DFT results

formula, space group, case, theory, remark, result
InGaSSe, No. 8, -, r²SCAN+D4, -, hole mass (harmonic mean over directions) 0.335 m_e
Al4SeS5, No. 8, -, rVV10, -, hole mass (harmonic mean over directions) 0.743 m_e; shear modulus (Hill average) 19.45 GPa; Young's modulus (Hill average) 50.71 GPa; highest zone-centre vibration of the computed cell 472.0 cm⁻¹; energy of mixing from Al2S3 and Al2Se3 in the Cmc21 structure 11.29 meV/atom; Poisson's ratio (Hill average) 0.304
RbBaBr3, No. 59, -, r²SCAN+rVV10, doubtful, hole mass (harmonic mean over directions) 2.888 m_e
SiC, R3m, "sheet, 2 layers", TASK, -, hole mass (harmonic mean over directions) 1.048 m_e